Simulation summary

We ran DFT (LDA) on Bi-doped tetragonal (P42/nmc) ZrO<sub>2</sub> with Bi on 18.8% of cation sites and compensating vacancies on 4.69% of O sites (zero stress, one Zr<sub>26</sub>Bi<sub>6</sub>O<sub>61</sub> special quasirandom structure (SQS)) (remark: the same calculation in r2SCAN+rVV10 missed its lab check; a more distorted form of the stress-free polar phase is lower) and found that its energy relative to the polar orthorhombic Pca2_1 phase is -43.3 meV per formula unit.